When rubidium calcium indium chloride (RbCaInCl$_4$) (I4mm) is calculated with r2SCAN+rVV10, the theoretical VBM–CBM gap is 3.84 eV. When Sc5Te (Cm) is calculated with r²SCAN, the rigidity modulus is 28.5 GPa, the Young's modulus of elasticity is 73.5 GPa, the Poisson's coefficient ν is 0.29, the crystallographic density D$_x$ is 4.05 g/cm³, the bulk modulus B is 58.7 GPa and the universal anisotropy factor A$_U$ is 0.33. When MnAl$_2$I$_2$Br$_6$ (C2/m) is calculated with r2SCAN+U+rVV10, the theoretical smallest direct gap is 3.79 eV and the theoretical band gap with SOC is 3.62 eV. When hafnium titanium indium carbide (HfTiInC) (P-6m2) is calculated with r²SCAN, the color coordinate L* is 76, the CIELAB a* is -1, the yellowness (b*) is 4 and the CIE 1976 a,b chroma is 4. We ran r²SCAN on intermetallic La$_3$Cu$_4$Zn$_4$ (Immm) and found that its ⟨q$_{Bader}$⟩(La) is 1.34 e, its ⟨q$_{Bader}$⟩(Cu) is -0.72 e and its ⟨q$_{Bader}$⟩(Zn) is -0.29 e. When intermetallic LiYPt$_2$Ga$_2$ (P-3m1) is calculated with r²SCAN, the yttrium 4d density of states at the Fermi energy per eV per yttrium atom is 0.55, the platinum 5d density of states at the Fermi energy per eV per platinum atom is 0.24, the gallium 4s density of states at the Fermi energy per eV per gallium atom is 0.050 and the gallium 4p density of states at the Fermi energy per eV per gallium atom is 0.53. When barium aluminum selenide (Ba$_5$Al$_2$Se$_8$) (Cmce) is calculated with r2SCAN+rVV10, the hole effective mass along the c axis is 0.69 mₑ, the a-axis hole effective mass is 5.1 mₑ and the hole mass along the b-axis is 16 mₑ. When Fe2(SeO4)3 (P21/c) is calculated with HSE06, the theoretical VBM–CBM gap is 3.84 eV.